When Cl diffusion along the coincidence interface of Ir(111) with bcc Ta(110) (6:5 surface cells in registry, relative rotation 19.5°, tantalum strained by 0.8% and -1.3%) is calculated with DFT (r2SCAN) (remark: this method missed its lab check; an idealized interface; metastable, as the host can rebuild around the defect), the ΔE(Cl_Ir–V_Ir) vs. the lowest-energy Cl configuration there is 0.00 eV.